* monoclinic HfZrI2Br2Cl2 in C2: TM (remark: doubtful: it includes the strain energy of another functional's geometry) mixing energy relative to HfZrI4Cl2 and HfZrBr4Cl2 in the C2 structure 1.731 meV/atom